PBE+D4 gives Ga2Al2AsP3 (Fmm2) a hole effective mass (harmonic mean over directions) of 0.252 m₀.